DFT results

With r2SCAN on r2SCAN+rVV10 geometries, we obtain for a t-Hf0.5Zr0.5O2 (001) slab in vacuum (P42/nmc, 8 cation layers) (indexed on a 3.6 × 3.6 × 5.2 Å cell, Hf and Zr in alternate planes, in-plane lattice relaxed, with areas as cut, bare) (remark: not checked against measurements; the film left that phase as it relaxed, and what it became depends on the search) a slab energy in excess of the bulk crystal divided by the total area of both surfaces of 0.950 J/m², a relative energy with the bulk monoclinic (P21/c) phase set to zero of 303.7 meV per cation and an absolute difference in E_vac between the top and bottom surfaces of 0.01 eV.